Compound	Symmetry	Method	Result
VRh2Pt	Ama2	r2SCAN	EFG tensor eigenvalue Vzz for Pt 5.43 ×10²¹ V/m²; Pt-site field-gradient asymmetry parameter 0.33
TlFeOsO6	P312	r2SCAN+U	EFG tensor eigenvalue Vzz for Tl 0.09 ×10²¹ V/m²; EFG tensor eigenvalue Vzz for Os 0.05 ×10²¹ V/m²; Os-site field-gradient asymmetry parameter 0.00